PET-OMAD-S (machine-learned potential) run on Ni3Zn2Al (space group P4/mmm), +2.4% uniaxial strain along [110] finished: energy relative to the unstrained cell = 1.164 meV/atom, uniaxial stress, positive in tension = 1.026 GPa
MACE-MPA-0 (machine-learned potential) run on ordered FeGe₀.₅Si₀.₅ (space group P6̄m2), +2% biaxial strain in the (0001) plane finished: energy relative to the unstrained cell = 11.07 meV/atom, mean in-plane stress, positive in tension = 6.116 GPa
PET-MAD-S 1.6 (machine-learned potential) run on Cu₆Sn₅ (space group C2/c), +2% biaxial strain in the (001) plane, other dimensions held finished: energy relative to the unstrained cell = 8.287 meV/atom, mean in-plane stress, positive in tension = 3.588 GPa
PBEsol run on ordered AlP₀.₂₅As₀.₅Sb₀.₂₅ (space group Pmm2), +3% biaxial strain in the (001) plane finished: energy relative to the unstrained cell = 12.70 meV/atom, mean in-plane stress, positive in tension = 2.793 GPa
MACE-MPA-0 (machine-learned potential) run on rhombohedral perovskite LaGaO₃, +1.5% biaxial strain in the (0001) plane, other dimensions held finished: energy relative to the unstrained cell = 6.968 meV/atom, mean in-plane stress, positive in tension = 5.934 GPa
PBEsol run on ordered Ta₀.₅Nb₀.₅C (space group P6̄m2), +3% uniaxial strain along [11-20], other dimensions held (remark: doubtful) finished: energy relative to the unstrained cell = 11.07 meV/atom
PBEsol run on ordered Sn₀.₅Ge₀.₂₅Si₀.₂₅ (space group Pmm2), -1.5% biaxial strain in the (001) plane finished: energy relative to the unstrained cell = 4.000 meV/atom, mean in-plane stress, positive in tension = -1.466 GPa
PBEsol run on Mg2Zn2S3Se (space group P3m1), +1.6% biaxial strain in the (0001) plane finished: energy relative to the unstrained cell = 3.693 meV/atom, mean in-plane stress, positive in tension = 1.768 GPa
PBEsol run on R8 Si (space group R3̄), +2% biaxial strain in the (0001) plane, other dimensions held finished: energy relative to the unstrained cell = 9.866 meV/atom, mean in-plane stress, positive in tension = 4.149 GPa
PET-OMat-S (machine-learned potential) run on Si₂GeO₆ (space group C2), +1.6% biaxial strain in the (001) plane finished: energy relative to the unstrained cell = 1.771 meV/atom, mean in-plane stress, positive in tension = 1.277 GPa
PET-OMat-S (machine-learned potential) run on Co₃Ni₂Si₁₀ (space group R3̄m), -3% biaxial strain in the (11-20) plane finished: energy relative to the unstrained cell = 20.86 meV/atom, mean in-plane stress, positive in tension = -9.399 GPa
MACE-MPA-0 (machine-learned potential) run on ordered InP₀.₂₅Sb₀.₇₅ (space group Pmm2), +3.6% uniaxial strain along [001] finished: energy relative to the unstrained cell = 3.989 meV/atom, uniaxial stress, positive in tension = 1.106 GPa
SevenNet-0 (machine-learned potential) run on SnWO₅ (space group Pmn2₁), -3% biaxial strain in the (001) plane, other dimensions held (remark: doubtful) finished: energy relative to the unstrained cell = 37.10 meV/atom, mean in-plane stress, positive in tension = -15.09 GPa
LDA run on ordered LiCl₀.₅I₀.₅ (space group R3̄m), -2.4% biaxial strain in the (10-10) plane finished: energy relative to the unstrained cell = 4.995 meV/atom, mean in-plane stress, positive in tension = -1.630 GPa
PBEsol run on GeSc₂Se₂Te₂ (space group I4̄m2), +0.75% biaxial strain in the (001) plane finished: energy relative to the unstrained cell = 1.342 meV/atom, mean in-plane stress, positive in tension = 1.167 GPa
LDA run on YSc₃InN₅ (space group Cm), +3.6% uniaxial strain along [010] (remark: doubtful) finished: energy relative to the unstrained cell = 15.81 meV/atom
EAM (force field) run on B2 NiAl (space group Pm3̄m), -0.75% biaxial strain in the (111) plane finished: energy relative to the unstrained cell = 1.474 meV/atom, mean in-plane stress, positive in tension = -2.814 GPa
PET-OMat-S (machine-learned potential) run on ordered Sc₀.₅In₀.₂₅Al₀.₂₅N (space group Pmmm), -1.5% biaxial strain in the (001) plane finished: energy relative to the unstrained cell = 6.917 meV/atom, mean in-plane stress, positive in tension = -6.741 GPa
SevenNet-0 (machine-learned potential) run on Ti₃Co₃Ge₂Si (space group P6̄), +2% biaxial strain in the (0001) plane, other dimensions held finished: energy relative to the unstrained cell = 10.99 meV/atom, mean in-plane stress, positive in tension = 6.222 GPa
PET-OMAD-S+D3(BJ) (machine-learned potential) run on YLuV₂O₈ (space group I4̄m2), +2% biaxial strain in the (001) plane finished: energy relative to the unstrained cell = 7.320 meV/atom, mean in-plane stress, positive in tension = 4.558 GPa
PBE run on ordered Cd₀.₅Zn₀.₅Se₀.₅Te₀.₅ (space group R3m), +0.8% biaxial strain in the (0001) plane finished: energy relative to the unstrained cell = 0.906 meV/atom, mean in-plane stress, positive in tension = 0.682 GPa
SevenNet-0 (machine-learned potential) run on CuSeO₄ (space group Cmcm), +1.5% uniaxial strain along [100] finished: energy relative to the unstrained cell = 0.813 meV/atom, uniaxial stress, positive in tension = 1.356 GPa
revTPSS run on LiBO₂ (space group P2₁/c), -2.25% uniaxial strain along [001] finished: energy relative to the unstrained cell = 2.209 meV/atom, uniaxial stress, positive in tension = -0.337 GPa
GFN1-xTB (tight binding) run on In2Ga2AlAs5 (space group Cm), +1.5% uniaxial strain along [001] (remark: doubtful: the reference from which the result counts may be unsound) finished: energy relative to the unstrained cell = -4.828 meV/atom